cubic AuCu$_{3}$ (space group No. 221), complex stacking fault on (111), R = 1/6[11$\bar{2}$] / RPBE on r2SCAN geometries (remark: the same calculation in r2SCAN missed its lab check) / fault energy per unit area 120 mJ/m²